Calculated properties

2×1 reconstruction of the Si0.5Ge0.5 (100) surface terminated with one hydrogen per dimerized atom, reaction MoCl5 → MoCl5* (in which the surface's Si-Ge bond parts), surface cell area 1.22 nm² / HSE06-D3(BJ)//r²SCAN+rVV10 (remark: r2SCAN+rVV10 missed its lab check on barriers; a structure isn't fully relaxed; one random arrangement of the alloy; other bonds change too) / E_a from the adsorbed state: 0.76 eV / transition-state energy referenced to the reactants at infinite separation: -0.32 eV
hydroxylated rutile SnO2(110), with 4.7 terminal OH and 4.7 bridging OH per nm², reaction O-H* + RuO4 → O-RuO3(OH)*, surface cell area 1.29 nm² / r²SCAN+rVV10 (remark: this method missed its lab check on barriers; sensitive to the slab's thickness) / E_a from the adsorbed state: 1.00 eV / transition-state energy referenced to the reactants at infinite separation: 0.51 eV
non-crystalline HfO2 (OH coverage 6.7 nm⁻²) carrying the Mo(cht)(CO)2* fragment of Mo(cht)(CO)3 → Mo(cht)(CO)2* + CO, reaction Mo(cht)(CO)2* + H2 → Mo(cht)(CO)2(H2) (which leaves the surface), surface cell area 1.19 nm² / r²SCAN+rVV10 (remark: not checked against measurements; a higher saddle may lie on the way; one patch of a glass that a learned potential made; the precursor's own reaction is doubtful; the reference surface relaxed to a lower form; the surface rearranged as it relaxed) / E_a from the adsorbed state: 0.80 eV / transition-state energy referenced to the reactants at infinite separation: 0.70 eV
bare cubic TaN(100), distorted, reaction HfCp(NMe2)3 → C11H22HfN3* + H* (by C-H scission, on the surface's metal atoms; HfCp(NMe2)3 = (cyclopentadienyl)tris(dimethylamido)hafnium), 1.54 nm² cell / optB88-vdW//r²SCAN+rVV10 (remark: r2SCAN+rVV10 missed its lab check on barriers; a structure isn't fully relaxed; includes a rearrangement of the surface; its electronic state is in doubt; the ideal slab's distortion is peculiar to this cell) / E_a from the adsorbed state: 1.10 eV
clean molybdenum (110) surface, reaction [C8H17O3P]H* + MoCl5 → [C8H17O3P]MoCl4* + HCl at a full inhibitor layer of octylphosphonic acid (bound by OctPO3H2 → PC8H18O3* + ½ H2; 5.9 per nm²), less one molecule per cell,, surface cell area 1.54 nm² / optB88-vdW//r²SCAN+rVV10 (remark: not checked against measurements; a higher saddle may lie on the way; from a constrained structure, not a true saddle; the adsorbed precursor is ionized, so this holds only at about one per cell; the reference layer relaxed to a lower form) / E_a from the adsorbed state: 1.71 eV
amorphous Al2O3 with 7.2 OH/nm², reaction SiMe2Cl2 → SiMe2Cl* + Cl* (with one of the surface's OH pulled off it and onto the Si in the product's settled form, so that the unit has no bond to the surface; SiMe2Cl2 = dichlorodimethylsilane), surface cell area 1.11 nm² / ωB97M-V//r²SCAN+rVV10 (remark: r2SCAN+rVV10 missed its lab check on barriers; a lower path may exist; one patch of a glass that a learned potential made; the slab has a lower form) / E_a from the adsorbed state: 1.22 eV / transition-state energy referenced to the reactants at infinite separation: 0.27 eV
clean copper (111) surface, reaction Ru(PhEt)(Et-chd) → Ru(PhEt)* + Et-chd* (Ru(PhEt)(Et-chd) = (1-ethyl-1,4-cyclohexadiene)(ethylbenzene)ruthenium), surface cell area 1.48 nm² / r²SCAN+rVV10 (remark: this method missed its lab check on barriers; a higher saddle may lie on the way; its electronic state is in doubt; the path was followed in a higher electronic state; the saddle covers only part of the step; the saddle may be that of another motion) / E_a from the adsorbed state: 1.01 eV / transition-state energy referenced to the reactants at infinite separation: -0.28 eV
amorphous MoO3 with 4.1 OH per nm² (a model of molybdenum's native oxide), reaction Hf(MeCp)2Me2 → C14H19Hf* + H* (by C-H scission; Hf(MeCp)2Me2 = dimethylbis(methylcyclopentadienyl)hafnium), 1.46 nm² cell / rev-vdW-DF2//r²SCAN+rVV10 (remark: r2SCAN+rVV10 missed its lab check on barriers; a higher saddle may lie on the way; an unconfirmed saddle; one patch of a glass that a learned potential made) / E_a from the adsorbed state: 1.58 eV / transition-state energy referenced to the reactants at infinite separation: 0.78 eV
bare Pt(111), reaction MoCl5 → MoCl4* + Cl* at a full inhibitor layer of butanethiol (bound by BuSH → C4H9S* + ½ H2; 5.4 per nm²), 1.67 nm² cell / rev-vdW-DF2//r²SCAN+rVV10 (remark: not checked against measurements; an unconfirmed saddle; includes a rearrangement of the surface; the adsorbed precursor is ionized, so this holds only at about one per cell; the inhibitors move aside, over an unknown barrier) / E_a from the adsorbed state: 2.52 eV
amorphous TiO2 with 4.1 OH per nm², carrying the product of O-H* + MoOCl4 → O-MoOCl3* + HCl, reaction MoOCl3* + H2 → MoHOCl2* + HCl, surface cell area 1.46 nm² / rev-vdW-DF2//r²SCAN+rVV10 (remark: not checked against measurements; an unconfirmed saddle; one patch of a glass that a learned potential made) / E_a from the adsorbed state: 0.75 eV / transition-state energy referenced to the reactants at infinite separation: 0.69 eV
Cu2O(100) with 5.6 bridging OH per nm² (a model of copper's native oxide), carrying the product of Mo(cht)(CO)3 → Mo(cht)(CO)2* + CO, reaction Mo(cht)(CO)2* + H2 → Mo(cht)(CO)(H2)* + CO, surface cell area 1.43 nm² / rev-vdW-DF2//r²SCAN+rVV10 (remark: not checked against measurements; an unconfirmed saddle; the adsorbed and transition states count from slightly different forms of the surface) / E_a from the adsorbed state: 1.22 eV
Ru(0001), with a quarter layer of O in hcp hollows (2×2), reaction Hf(OtBu)4 → Hf(OtBu)3* + OtBu* (Hf(OtBu)4 = tetrakis(tert-butoxo)hafnium), 1.76 nm² cell / rev-vdW-DF2//r²SCAN+rVV10 (remark: r2SCAN+rVV10 missed its lab check on barriers; includes a rearrangement of the surface; the saddle covers only part of the step; the saddle may be that of another motion) / E_a from the adsorbed state: 0.33 eV